DFT results

a single Sn adatom at a B step (with a triangular microfacet) of Rh(111) by transition-state theory on RPBE with PBEsol's prefactor (remark: the same calculation in r2SCAN+rVV10 missed its lab check on barriers) → hopping rate per path along the step edge, at its foot, at 25 °C 700000 s⁻¹, hopping rate per path along the step edge, at its foot, at 100 °C 1.3e+07 s⁻¹, hopping rate per path along the step edge, at its foot, at 250 °C 3.9e+08 s⁻¹, hopping rate per path along the step edge, at its foot, at 400 °C 2.5e+09 s⁻¹
single Pd adatom at an A step (with a square microfacet) of Cu(111) by transition-state theory on PBEsol with r²SCAN+rVV10's prefactor (remark: the same calculation in r2SCAN+rVV10 missed its lab check on barriers) → hopping rate per path along the step edge, at its foot, at 25 °C 560000 s⁻¹, hopping rate per path along the step edge, at its foot, at 100 °C 1.3e+07 s⁻¹, hopping rate per path along the step edge, at its foot, at 250 °C 4.5e+08 s⁻¹, hopping rate per path along the step edge, at its foot, at 400 °C 3.2e+09 s⁻¹